Calculated properties

r2SCAN+rVV10 gives polar orthorhombic (Pca21) HfO₂ with Ti on 6.25% of the cation sites (stress-free, one quasi-random Hf30Ti2O64 cell, uniform polarization reversal through the tetragonal structure) a saddle-point volume per cation site of 33.11 Å^3 and a calculated energy band gap (at the transition state) of 3.6 eV. DFT-r2SCAN gives an O atom (bonded to 2 In and 2 Zn; 2.44 Å from the defect) at interstitial H (charge -1; as H on metal; nearest metals Zn at 1.7 Å, In at 1.7 Å, Zn at 2.5 Å, In at 3.1 Å and In at 3.3 Å) in amorphous In-Ga-Zn-O (In:Ga:Zn = 5:1:3) (remark: not checked against measurements; a learned potential made the glass; usually not the lowest form at this charge; without the cell's charged background, about 0.2 eV higher per unit of positive charge; with the core hole its sign may differ) an initial-state O 1s binding energy relative to the average for oxygen in the defect-free film of 0.00 eV and an initial-state O 1s core-level shift (CLS) from the same atom's binding energy in the pristine structure of -0.18 eV. HSE06 on r2SCAN geometries predicts that interstitial Cu in amorphous ZrO₂ (charge +2, mean over cells) (remark: not checked against measurements; a learned potential made the glass) has a diffusion barrier for 10 Å of travel starting at the global-minimum site of 2.84 eV. r2SCAN+rVV10 gives a surface N atom (bonded to 2 H and Si, and to Zn of the adsorbate; level with the adsorbate-free surface's top heavy atom) beside intact adsorbed ZnMe2 on β-Si3N4(0001) with 6.0 NH2 and 6.0 NH per nm² (coverage 0.67 per nm²) an interatomic distance between bonded N and H atoms of 1.02 Å, an interatomic distance between bonded N and Si atoms of 1.76 Å and a N–Zn bond length to the adsorbate of 2.20 Å. DFT-HSE06 gives substitutional Cl at the O site in a-InGaZnO with In:Ga:Zn = 1:2:1 (mean over sites, Fermi level at the conduction band minimum, against ½Cl2 and ½O2) (remark: a learned potential made the glass; not checked against measurements) a defect formation energy, q = +1 of 1.68 eV. r2SCAN on HSE06 geometries predicts that interstitial Fe in zinc-blende SiGe [F-43m] (an ordered alloy, charge 0, spin 1, about Td symmetry, nucleus: Si with 4 Ge at 2.39 to 2.40 Å, 4.61 Å from the atom with the most spin, mean of 12 alike) has a net unpaired spin inside the atomic Voronoi polyhedron of 0.003 electrons. transition-state theory on optB88-vdW//r2SCAN+rVV10 predicts that the reaction [C2H3O2]* + Ru(acac)2(CO)2 → [C2H3O2]Ru(acac)2(CO)* + CO (Ru(acac)2(CO)2 = bis(acetylacetonato)dicarbonylruthenium) at a full inhibitor layer of acetic acid (bound by AcOH + OH* → C2H3O2* + H2O; 3.4 per nm²), less one molecule per cell, on amorphous SiO₂ with 4.1 OH/nm² (1.45 nm² cell, gas at 10 Pa) (remark: not checked against measurements; an unconfirmed saddle; one patch of a glass that a learned potential made; the slab has a lower form; with estimated vibrations) has a log10(k/s⁻¹) from the adsorbed state at 250 °C of -13.0. harmonic transition-state theory on optB88-vdW//rev-vdW-DF2 predicts that the dissociation of adsorbed Ta(HCl)(NH₂) to adsorbed Ta(NH₂) and HCl on N-terminated ε-TaN(101̄1) (remark: the same calculation in rev-vdW-DF2 missed its lab check on barriers; freeing the products takes more than this barrier; the barrier may be far too high, as the path may not begin at the reactant's lowest pose; a reactant or product has no intact minimum; further bonds break past the saddle) has a log10 k_fwd (s⁻¹) at 200 °C of 9.4, a log10 k_fwd (s⁻¹) at 300 °C of 9.8 and a log10 k_fwd (s⁻¹) at 400 °C of 10.1. DFT-PBEsol gives LiB [P6₃/mmc, hexagonal] (remark: the lattice has imaginary phonons at 295 K in one or more functionals) an a-axis length of 3.9874 Å and a cell length c of 3.1062 Å. ωB97X-D3(BJ) predicts that gaseous Rh(PF3) (name: (trifluorophosphine)rhodium) has a zero-point energy of 0.280 eV, a lowest normal-mode frequency (harmonic) of 170 cm-1 and a max. harmonic vib. freq. of 896 cm-1. DFT-r2SCAN predicts that an O atom (bonded to 3 In and 1 Ga; 3.44 Å from the defect) at an O vacancy (charge +2; the missing O was bonded to 3 In; nearest metals In at 2.3 Å, In at 2.4 Å, In at 3.0 Å, Ga at 3.5 Å and In at 3.6 Å) in underdense amorphous InGaZnO₄ of density 5.53 g/cm³ (remark: such values missed their lab check; a learned potential made the glass; includes a lasting rearrangement of the glass) has a ¹⁷O quadrupolar coupling constant C_Q of -2.95 MHz and an electric-field-gradient (EFG) asymmetry η of 0.63. DFT-r2SCAN predicts that an O atom (bonded to 3 In and 1 Zn; 3.30 Å from the defect) at an O vacancy (charge 0; the missing O was bonded to 3 In; nearest metals In at 1.5 Å, In at 1.9 Å, In at 2.6 Å, In at 3.0 Å and In at 3.5 Å) in amorphous In-Ga-Zn-O (In:Ga:Zn = 10:1:1) (remark: not checked against measurements; a learned potential made the glass; with the core hole its sign may differ) has an initial-state O 1s binding energy relative to the average for oxygen in the defect-free film of 0.69 eV and an initial-state O 1s core-level shift (CLS) from the same atom's binding energy in the pristine structure of 0.01 eV. PBEsol on r2SCAN geometries predicts that slip by 1/3[1-100] on (0001) in ZnO [P6₃mc, hexagonal] (in the glide set, under 2% tensile biaxial strain in the plane) (remark: not checked against measurements) has a γ_usf with in-plane atomic positions held fixed and relaxation along the plane normal of 887 mJ/m² and a generalized stacking fault energy (GSFE) at the end of the slip path, relaxed only normal to the fault plane of 82.6 mJ/m². DFT-r2SCAN predicts that the fcc Ir Σ3(112)[11̄0] symmetric tilt GB with Cu solute (substituting for Ir, 5.52 solute atoms per nm²) has a shortest copper-iridium distance of 2.63 Å, a shortest Cu-Cu contact of 2.72 Å, a Bader charge of the Cu solute of 0.34 e and a segregation-induced normal expansion of the grain boundary, relative to the undecorated boundary of -0.11 Å. r2SCAN+rVV10 predicts that atomic Mg on single-layer graphene (isolated adatom) has a nearest-neighbour distance to C at the preferred adsorption site of 3.85 Å, an adatom height at the lowest-energy site, relative to the outermost atom of the clean surface of 3.57 Å, a Bader charge at the preferred adsorption site of 0.06 e and an absolute Hirshfeld spin moment of the adatom at its most stable site of 0.00 μB. DFT-HSE06 gives polar orthorhombic (space group No. 29) ZrO₂ with Ca on 3.12% of cation sites, compensating V_O on 1.56% and uncompensated V_O on 3.12% of O sites (stress-free, one quasi-random Zr31CaO61 cell, single domain, axis 1 the long one and 3 along the polarization as counted from fluorite) (remark: not checked against measurements) an elastic stiffness C44 of 81 GPa, an elastic stiffness C55 of 70 GPa and an elastic stiffness C66 of 104 GPa.